A Mo atom occupying an Al lattice site in AlN (charge +1, spin 1, about C3v symmetry, nucleus: Al with 4 N at 1.89 to 1.91 Å, 3.22 Å from the atom with the most spin, mean of 3 alike) was studied in HSE06 hybrid DFT (remark: the isotropic part lacks core polarization), where its smallest-magnitude principal component of A(²⁷Al) equals 6.64 MHz, its principal ²⁷Al hyperfine coupling of second-largest magnitude equals 6.91 MHz and its ²⁷Al principal hyperfine constant A_ii (largest in magnitude) equals 9.67 MHz.